Computed values

According to revPBE, a (010)-oriented surface of Y3AlO6 (Cm, #8) (d_slab = 6.9 Å) (remark: doubtful: it includes the strain energy of another functional's geometry) has a surface energy of 0.6 J/m².
According to r2SCAN meta-GGA, a neutral O vacancy (V(O)) (4-fold site) in YNbO4 (P2/c, #13) (24-atom simulation cell, with respect to the elemental phases) (remark: doubtful: it includes the strain energy of another functional's geometry) has a formation energy of 6.1 eV.
As measured, bulk Sb2Se3 (Pnma) has a smallest direct gap of 1.22 eV. According to PBE+D3(BJ), a two-dimensional structure of rhombohedral Sb2Se3 (3 layers thick) has a calculated smallest direct gap of 0.186 eV.
At the GGA-PBEsol level, a neutral Ga vacancy (V(Ga)) (site 2 of 3) in ordered Ga1.5Al0.5O3 (R3, #146) (40-site supercell) shows a net spin moment of the cell of 2.999 μB and a largest spin moment on one atom of 0.379 μB.
At the SevenNet-l3i5 (machine-learned potential) level, InGaScAlO6 (R3, #146) shows a volume of 11 Å³ per atom.
At the GGA-PBEsol level, a (10-10) film of Ta2NbP3 (about 10 Å thick ({11-20} on the underlying hexagonal axes)) shows a lattice constant a of 3.322 Å, a lattice constant b of 5.693 Å, a mean distance to the nearest neighbour of 2.482 Å and a height between the outermost atoms of 8.313 Å.
At the GGA-PBEsol level, a (001)-oriented surface of TaGe2 (Fddd, #70) (d_slab = 11.1 Å) shows a density of states within about 0.2 eV of the Fermi level of 0.637 states/eV per atom.
At the revPBE+D3(BJ) level, a neutral Te vacancy (V(Te)) in Li3BaGaTe4 (P-43m, #215) (36-atom simulation cell, with respect to the elemental phases) (remark: doubtful: it includes the strain energy of another functional's geometry) shows a formation energy of 0.5 eV.
According to LDA (VWN), a sheet of C has a calculated band gap of 0.0 eV.
According to GGA-PBE, Fe (Fm-3m, #225) (remark: doubtful) has a density of states within about 0.2 eV of the Fermi level of 1.605 states/eV per atom and a mean Fermi velocity of 3.766 10⁵ m/s.
According to MACE-MPA-0 (machine-learned potential), MoP4 (C2/c, #15) has a volume of 16 Å³ per atom.
At the GGA-PBEsol level, neutral Li in an interstitial position (Li(i)) in Ga2NP (R3m, #160) (28-site supercell) shows a density of states within about 0.4 eV of the Fermi level of 0.090 states/eV per atom.